Calculated properties

According to r²SCAN, Al2O3 with a Mo3Tl metal gate (remark: a learned potential made the glass) has a Φ_m of the separated electrode of 3.966 eV and an unrelaxed interfacial separation energy per unit area of 0.733 J/m^2.
According to r²SCAN, HfO2 with a CaCo metal gate (remark: a learned potential made the glass) has a Φ_m of the separated electrode of 2.791 eV and an unrelaxed interfacial separation energy per unit area of 2.396 J/m^2.
At the r²SCAN level, Al2O3 with an AgCa metal gate (remark: a learned potential made the glass) shows a Φ_m of the separated electrode of 2.738 eV and an unrelaxed interfacial separation energy per unit area of 2.131 J/m^2.
At the r²SCAN level, crystalline Pt3Nb on amorphous ZrO2 with 4.5 O/nm² between them (remark: a learned potential made the glass) shows a Φ_m of the separated electrode of 5.616 eV and an unrelaxed interfacial separation energy per unit area of 3.258 J/m^2.
According to r²SCAN, HfO2 with a crystalline Mo3HfN4 metal gate (remark: a learned potential made the glass) has a Φ_m of the separated electrode of 3.290 eV and an unrelaxed interfacial separation energy per unit area of 2.406 J/m^2.
According to r²SCAN, Al2O3 with a largely disordered HfPb metal gate, interfacial oxygen 7 nm⁻² (remark: a learned potential made the glass) has a Φ_m of the separated electrode of 4.338 eV.
At the r²SCAN level, HfO2 with a crystalline NbTiC2 metal gate, interfacial oxygen 4.5 nm⁻² (remark: a learned potential made the glass) shows a Φ_m of the separated electrode of 5.059 eV.
According to r²SCAN, ZrO2 with a largely disordered AlNi metal gate, interfacial oxygen 7 nm⁻² (remark: a learned potential made the glass) has a Φ_m of the separated electrode of 5.188 eV.
According to r²SCAN, HfO2 with a SnTa metal gate (remark: a learned potential made the glass) has a Φ_m of the separated electrode of 4.444 eV and an unrelaxed interfacial separation energy per unit area of 0.516 J/m^2.
At the r²SCAN level, crystalline Ir3Ti on amorphous HfO2 with 4.5 O/nm² between them (remark: a learned potential made the glass) shows a Φ_m of the separated electrode of 5.165 eV and an unrelaxed interfacial separation energy per unit area of 3.044 J/m^2.
At the r²SCAN level, HfO2 with a crystalline Hf3NbN4 metal gate, interfacial oxygen 2 nm⁻² (remark: a learned potential made the glass) shows a Φ_m of the separated electrode of 4.788 eV and an unrelaxed interfacial separation energy per unit area of 4.218 J/m^2.
At the r²SCAN level, Al2O3 with a Pd3Hf metal gate (remark: a learned potential made the glass) shows a Φ_m of the separated electrode of 4.248 eV and an unrelaxed interfacial separation energy per unit area of 1.521 J/m^2.
According to r²SCAN, HfO2 with a crystalline Mo3Ta metal gate (remark: a learned potential made the glass) has a Φ_m of the separated electrode of 3.791 eV and an unrelaxed interfacial separation energy per unit area of 3.024 J/m^2.
According to r²SCAN, ZrO2 with a crystalline V3YN4 metal gate (remark: a learned potential made the glass) has a Φ_m of the separated electrode of 2.834 eV and an unrelaxed interfacial separation energy per unit area of 2.089 J/m^2.
According to r²SCAN, crystalline Ti3Nb on amorphous Al2O3 with 4.5 O/nm² between them (remark: a learned potential made the glass) has a Φ_m of the separated electrode of 3.978 eV and an unrelaxed interfacial separation energy per unit area of 2.934 J/m^2.
According to r²SCAN, crystalline Hf3ZrN4 on amorphous HfO2 (remark: a learned potential made the glass) has a Φ_m of the separated electrode of 2.668 eV and an unrelaxed interfacial separation energy per unit area of 2.601 J/m^2.
At the r²SCAN level, HfO2 with a largely disordered Zn3Cd metal gate (remark: a learned potential made the glass) shows a Φ_m of the separated electrode of 4.058 eV and an unrelaxed interfacial separation energy per unit area of 0.745 J/m^2.
According to r²SCAN, ZrO2 with a crystalline IrNb metal gate, interfacial oxygen 2 nm⁻² (remark: a learned potential made the glass) has a Φ_m of the separated electrode of 4.503 eV and an unrelaxed interfacial separation energy per unit area of 3.787 J/m^2.
At the r²SCAN level, W3Cd on amorphous ZrO2 (remark: a learned potential made the glass) shows a Φ_m of the separated electrode of 4.030 eV and an unrelaxed interfacial separation energy per unit area of 1.238 J/m^2.
According to r²SCAN, Al2O3 with a crystalline MoAlN2 metal gate, interfacial oxygen 4.5 nm⁻² (remark: a learned potential made the glass) has a Φ_m of the separated electrode of 5.444 eV.
At the r²SCAN level, Pd3Hf on amorphous HfO2 (remark: a learned potential made the glass) shows a Φ_m of the separated electrode of 4.197 eV and an unrelaxed interfacial separation energy per unit area of 1.955 J/m^2.
At the r²SCAN level, HfO2 with a crystalline WYN2 metal gate, interfacial oxygen 4.5 nm⁻² (remark: a learned potential made the glass) shows a Φ_m of the separated electrode of 3.912 eV.
According to r²SCAN, HfSiO4 with an In3Pt metal gate (remark: a learned potential made the glass) has a Φ_m of the separated electrode of 3.954 eV and an unrelaxed interfacial separation energy per unit area of 0.447 J/m^2.
According to r²SCAN, HfO2 with a largely disordered CrHf metal gate (remark: a learned potential made the glass) has a Φ_m of the separated electrode of 3.575 eV and an unrelaxed interfacial separation energy per unit area of 4.003 J/m^2.